Simulation summary

Calculations on Li$_5$F$_3$Cl$_2$ [R-3m] with PBEsol yield a volume of 11.3 Å³ per atom.

Calculations on WMo$_2$N$_3$ [P-3m1] (+2% biaxial strain in the (0001) plane) with PBEsol yield a lattice parameter along the a axis of 2.886 Å, a c of 16.86 Å, a theoretical density of 11.41 g/cm³, a mean nearest-neighbor separation of 2.173 Å, a distance from nitrogen to the closest atom in its first coordination shell of 2.168 Å and a longest N–neighbour distance in the first coordination sphere of 2.196 Å.